DFT results

reaction WBr5(g) + 5/2 chd(g) → W(s) + 5/2 C6H6(g) + 5 HBr(g), chd: 1,3-cyclohexadiene; optB88-vdW//rev-vdW-DF2 (remark: this method missed its lab check, putting depositions too far uphill); electronic reaction energy ΔEr 0.74 eV; ΔrG at 200 °C, pi = 1 bar for every gas -2.22 eV; ΔrG at 300 °C, pi = 1 bar for every gas -2.72 eV; ΔrG at 400 °C, pi = 1 bar for every gas -3.22 eV